Formula  Space group  System  Method  Remark  Result
Rb₂Pt₃S₄  #69  H at an interstitial site  HSE06  -  E(+/0) - E_VBM 1.62 eV; E_CBM - E(+/0) 0.75 eV; E(0/−) - E_VBM 2.30 eV; E_CBM - E(0/−) 0.07 eV
AlWO₄  #12  O-site F, 8j position, fractional coordinates 0.15, 0.25, 0.3, at the defect's most favourable allowed chemical potentials  r2SCAN with HSE06 band edges  further charges may be stable  defect formation enthalpy with the Fermi energy at midgap -0.05 eV
MnCrS₄  #12  -  r2SCAN+rVV10  -  energy of exfoliation 25.4 meV Å⁻²; E_exfoliation 84 meV per atom; exfoliation energy E_exf referenced to a more stable stacking sequence 25.8 meV Å⁻²; monolayer density of states at the Fermi level 0.38 per eV per atom; work function W of the 2D sheet 6.36 eV
TeO₃ (tellurium trioxide)  #12  -  HSE06  -  computed 1L band gap 4.49 eV